formula  space group  system  measured  functional  remark  result
BaZnGe  No. 194  +1.6% biaxial strain in the (0001) plane  -  optB88-vdW  -  DOS within ~0.2 eV of E_F 0.226 states/eV per atom
SrRu₂S₄O₂  No. 5  -  -  r²SCAN+SOC  -  DOS within ~0.2 eV of E_F 0.482 states/eV per atom
Si₇C  No. 115  -0.5% biaxial strain in the (001) plane  -  GFN1-xTB (tight binding)  -  DOS within ~0.2 eV of E_F 0.045 states/eV per atom; strain-induced change in total energy 0.542 meV/atom; mean in-plane stress (negative in compression) -0.853 GPa
LaRhSn₃  No. 107  -  -  r²SCAN+rVV10+SOC  -  DOS within ~0.2 eV of E_F 0.334 states/eV per atom
Mg₃Pt₄Zn  No. 139  -  -  r2SCAN  -  DOS within ~0.2 eV of E_F 0.215 states/eV per atom
SrCo₂In₂  No. 139  -  -  PBEsol  -  DOS within ~0.2 eV of E_F 0.529 states/eV per atom
NiTeSe  P3m1  -  -  LDA  -  DOS within ~0.2 eV of E_F 0.481 states/eV per atom; average Fermi velocity 5.558 10⁵ m/s
Cu₂Pt₃  No. 164  -  -  LDA  -  DOS within ~0.2 eV of E_F 1.476 states/eV per atom
WMo₂  No. 2  +1.5% biaxial strain in the (010) plane  -  HISS  -  DOS within ~0.2 eV of E_F 0.347 states/eV per atom; strain-induced change in total energy 12.15 meV/atom; mean in-plane stress (negative in compression) 8.223 GPa
TaZr₂CN₂  No. 44  -  -  r2SCAN  -  DOS within ~0.2 eV of E_F 0.302 states/eV per atom; direction-averaged ω_p 6.962 eV; ρ × λ (directional average) 8.926 10⁻¹⁶ Ω m²
ScLaRu2Sn2  P4mm  -  -  optB88-vdW  -  DOS within ~0.2 eV of E_F 0.608 states/eV per atom
TiRu2Ni  P4/mmm  -  -  LDA  -  DOS within ~0.2 eV of E_F 0.993 states/eV per atom; average Fermi velocity 3.920 10⁵ m/s
B2 ZnMn  -  -  Mn0.50Zn0.50 (alloy, β1, CsCl type, Pm-3m): ordered moment = 3.4 μB (for Mn, canted, total Mn moment, neutron diffraction)  r²SCAN+SOC  -  DOS within ~0.2 eV of E_F 0.483 states/eV per atom; maximum spin magnetic moment on a single atom 3.821 μB; maximum on-site orbital magnetic moment (absolute value) 0.002 μB
PtRh₂Zn  No. 65  -  -  HSE06  -  DOS within ~0.2 eV of E_F 0.539 states/eV per atom; average Fermi velocity 6.558 10⁵ m/s
W₆PtGa  No. 200  -  -  HSE06  doubtful  DOS within ~0.2 eV of E_F 0.274 states/eV per atom
Mo2O3  R-3c  +1.5% uniaxial strain along [11-20], other dimensions held  -  r²SCAN+SOC  -  DOS within ~0.2 eV of E_F 0.144 states/eV per atom; strain-induced change in total energy 3.055 meV/atom; uniaxial stress (tension positive) 6.164 GPa